DFT results

DFT-r2SCAN predicts that Ta₃Co₂Si (space group No. 227) has a largest atomic magnetic moment of 1.06 μB, a μ0M of 0.28 T, a modulus of the electron spin polarization P(EF) of 10 % and a lowest energy among non-FM spin configurations, referenced to FM of 7 meV per magnetic atom. DFT-r2SCAN predicts that KSrSc₆Au₈Ge₈ (space group No. 156) (remark: the magnetic order is undecided) has a largest atomic magnetic moment of 0.16 μB, a μ0M of 0.02 T and a modulus of the electron spin polarization P(EF) of 13 %. DFT-r2SCAN gives Mn5RuN2 (space group Cmmm) (remark: the magnetic order is undecided) a largest atomic magnetic moment of 3.34 μB, a μ0M of 0.46 T, a modulus of the electron spin polarization P(EF) of 24 % and a lowest energy among non-FM spin configurations, referenced to FM of -222 meV per magnetic atom. DFT-r2SCAN predicts that PaNF (space group No. 166) has a largest atomic magnetic moment of 0.49 μB, a μ0M of 0.00 T and a lowest energy among non-FM spin configurations, referenced to FM of -32 meV per magnetic atom. DFT-r2SCAN gives YFeSi (space group No. 62) a largest atomic magnetic moment of 2.63 μB, a μ0M of 0.00 T and a modulus of the electron spin polarization P(EF) of 0.00 %. DFT-r2SCAN gives Mn2AlB (space group P-6m2) a largest atomic magnetic moment of 2.46 μB, a μ0M of 0.00 T, a modulus of the electron spin polarization P(EF) of 0.00 % and a lowest energy among non-FM spin configurations, referenced to FM of -32.4 meV per magnetic atom. r2SCAN+U gives NiTi(PO4)2 (space group P21/m) a largest atomic magnetic moment of 1.71 μB, a μ0M of 0.00 T and a lowest energy among non-FM spin configurations, referenced to FM of -4 meV per magnetic atom. r2SCAN+rVV10 gives Na₂AgMoCl₆ (space group No. 163) a largest atomic magnetic moment of 2.05 μB, a μ0M of 0.00 T and a lowest energy among non-FM spin configurations, referenced to FM of -3 meV per magnetic atom. r2SCAN+U predicts that uvarovite (Ca₃Cr₂Si₃O₁₂) has a largest atomic magnetic moment of 2.46 μB, a μ0M of 0.00 T and a lowest energy among non-FM spin configurations, referenced to FM of -1 meV per magnetic atom. r2SCAN+U gives CaMnO₃ (space group No. 62) a largest atomic magnetic moment of 2.53 μB, a μ0M of 0.00 T and a lowest energy among non-FM spin configurations, referenced to FM of -20 meV per magnetic atom. Measurements on it find an ordered moment of 2.75 μB (orthorhombic perovskite, for Mn). DFT-r2SCAN gives Co₁₁Ga (space group No. 164) a largest atomic magnetic moment of 1.92 μB, a μ0M of 1.69 T, a modulus of the electron spin polarization P(EF) of 61 % and a lowest energy among non-FM spin configurations, referenced to FM of 19 meV per magnetic atom. DFT-r2SCAN predicts that MnBe (space group No. 221) has a largest atomic magnetic moment of 2.79 μB, a μ0M of 1.59 T, a modulus of the electron spin polarization P(EF) of 53 % and a lowest energy among non-FM spin configurations, referenced to FM of 53 meV per magnetic atom.